DFT results

Formula	Symmetry	Case	Theory	Result
copper metasilicate	Pmn2₁	at p = 2 GPa	revTPSS	D(E) averaged from about 0.2 eV below to about 0.2 eV above EF 0.314 states/eV per atom
lead germanide PbGe	I4̄m2	-	DFT-PBEsol	D(E) averaged from about 0.2 eV below to about 0.2 eV above EF 0.547 states/eV per atom; average band velocity magnitude at EF 11.27 10⁵ m/s